Q: What does r2SCAN on HSE06 geometries give for a C–C defect pair (C_O–C_O) in monoclinic hafnium dioxide (charge +1, spin 1/2, on the O site with 3 Hf at a mean 2.08 Å and the O site with 3 Hf at a mean 2.08 Å, about C1 symmetry, nucleus: O with 4 Hf at 2.10 to 2.29 Å, 3.63 Å from the atom with the most spin) (remark: in a test radical the isotropic part was over 25% off the all-electron value)?
A: The ¹⁷O isotropic hyperfine coupling constant is -6.17 MHz and the ¹⁷O dipolar hyperfine coupling T (A∥ = a_iso + 2T) is -1.90 MHz.

Task: estimate the DD-PBE0 on HSE06 geometries result for interstitial O next to interstitial O in alpha-quartz SiO2 (P3221) (charge +1, spin 1/2, about C2 symmetry, nucleus: O with 1 O at 1.16 Å, part of the defect and with the most spin, mean of 2 alike).
Answer: ¹⁷O isotropic hyperfine coupling constant -53.5 MHz, ¹⁷O dipolar hyperfine coupling T (A∥ = a_iso + 2T) -95.7 MHz, ¹⁷O NQCC 9.88 MHz and spin density integrated over the atom's Voronoi cell 0.510 electrons

Q: What does PBEsol on HSE06 geometries give for N on O's site in θ-Al2O3 (C2/m) (charge 0, spin 1/2, on the O site with 3 Al at a mean 1.79 Å, about Cs symmetry, nucleus: O with 3 Al at 1.76 to 1.88 Å, 2.61 Å from the atom with the most spin)?
A: The ¹⁷O isotropic hyperfine coupling constant is -18.8 MHz, the ¹⁷O dipolar hyperfine coupling T (A∥ = a_iso + 2T) is -12.9 MHz, the ¹⁷O NQCC is 2.49 MHz and the spin density integrated over the atom's Voronoi cell is 0.079 electrons.

Q: What does DFT-HSE06 give for an oxygen–silicon divacancy (V_O–V_Si) in zircon-type hafnium orthosilicate (charge -1, spin 1/2, about C1 symmetry, nucleus: O with 1 Si at 1.62 Å and 2 Hf at 2.25 to 2.27 Å, 2.22 Å from the atom with the most spin) (remark: this charge is never the stable one)?
A: The ¹⁷O isotropic hyperfine coupling constant is -78.7 MHz, the ¹⁷O dipolar hyperfine coupling T (A∥ = a_iso + 2T) is -13.8 MHz, the ¹⁷O NQCC is -3.95 MHz, the asymmetry of the EFG tensor is 0.88, the spin density integrated over the atom's Voronoi cell is 0.083 electrons and the atomic s spin population ρ_s (PAW sphere) is 0.010 electrons.

Q: What does DD-PBE0 on HSE06 geometries give for a N dopant on an O site in anatase titania (I41/amd) (charge 0, spin 1/2, about C2v symmetry, nucleus: O with 3 Ti at 1.92 to 2.00 Å, 4.07 Å from the atom with the most spin) (remark: this charge is never the stable one)?
A: The ¹⁷O isotropic hyperfine coupling constant is 1.38 MHz, the ¹⁷O dipolar hyperfine coupling T (A∥ = a_iso + 2T) is -0.08 MHz, the ¹⁷O NQCC is -1.22 MHz and the spin density integrated over the atom's Voronoi cell is -0.002 electrons.

Task: estimate the r2SCAN on HSE06 geometries result for N at an interstitial site in beta-gallia (C2/m) (charge 0, spin 1/2, about C1 symmetry, nucleus: O with 3 Ga at 1.83 to 1.97 Å, 3.63 Å from the atom with the most spin) (remark: in a test radical the isotropic part was over 25% off the all-electron value).
Answer: ¹⁷O isotropic hyperfine coupling constant -9.67 MHz and ¹⁷O dipolar hyperfine coupling T (A∥ = a_iso + 2T) -2.23 MHz

Q: What does r2SCAN on HSE06 geometries give for a W–vacancy defect pair (W_In–V_In) in InGaZnO4 (indium gallium zinc oxide) (P2/m) (Ga and Zn ordered in rows, charge +2, spin 1, on the In site with 6 O at a mean 2.19 Å and the In site with 6 O at a mean 2.19 Å, about C2 symmetry, nucleus: O with 2 Ga at 1.90 Å and 1 Zn at 1.99 Å, 2.85 Å from the atom with the most spin, mean of 2 alike) (remark: in a test radical the isotropic part was over 25% off the all-electron value)?
A: The ¹⁷O isotropic hyperfine coupling constant is -4.24 MHz and the ¹⁷O dipolar hyperfine coupling T (A∥ = a_iso + 2T) is -4.66 MHz.

Task: estimate the DD-PBE0 on HSE06 geometries result for an Al dopant on a Zr site in ordered Hf0.5Zr0.5O2 (Pc) (polar orthorhombic phase, Hf and Zr in alternate (001) planes, charge 0, spin 1/2, about C1 symmetry, nucleus: O with 2 Zr at 2.00 to 2.26 Å and 1 Hf at 2.13 Å, 2.68 Å from the atom with the most spin) (remark: a lower, rearranged state exists).
Answer: ¹⁷O isotropic hyperfine coupling constant -9.19 MHz, ¹⁷O dipolar hyperfine coupling T (A∥ = a_iso + 2T) -9.65 MHz, ¹⁷O NQCC 1.66 MHz and spin density integrated over the atom's Voronoi cell 0.055 electrons